HSE06 predicts that O vacancy close to the Si(001)/Si<sub>4</sub>O<sub>5</sub>N<sub>2</sub> interface (4.7 Å into the amorphous Si4O5N2 from interface 1, total charge 0, reaction: among the atoms of Si-Si + HF, a step that breaks F-H and forms Si-H and Si-F) (remark: one path at one site in one model; the start is hardly a minimum; the reactants have a lower arrangement; the products have a lower arrangement; not checked against measurements) has a reaction energy of -4.10 eV.
HISS gives near-interface trivalent germanium (two Ge back bonds, one O back bond), GeO<sub>2</sub> on Ge(001) (0.9 Å into the Ge from interface 1, total charge 0, reaction: Ge-F + H2O → Ge-OH + HF) (remark: one path at one site in one model; not checked against measurements) a reaction energy of 0.13 eV.
r²SCAN predicts that a Si dangling bond (backed by two Si and one Ge, a centre of the Pb family) near the interface of SiO2 on Si0.75Ge0.25(001) strained to Si (0.9 Å into the Si0.75Ge0.25 from interface 1, total charge 0, reaction: Si-H + H2S → Si-SH + H2) (remark: one path at one site in one model; the reactants have a lower arrangement; the products have a lower arrangement; not checked against measurements) has a reaction energy of 0.10 eV.
HSE06 predicts that the oxygen monovacancy in the near-interface region of HfO<sub>2</sub>/SiO<sub>2</sub> on (001) Si<sub>0.75</sub>Ge<sub>0.25</sub> under Si-matched in-plane strain (2.6 Å into the amorphous SiO2 from interface 1, the upper (001) face of Si0.75Ge0.25 against SiO2, total charge 0, reaction: among the atoms of Si-Si + H2O, a step that breaks Si-H and O-H and forms Si-H and O-H) (remark: one path at one site in one model; not checked against measurements) has a reaction energy of 0.00 eV.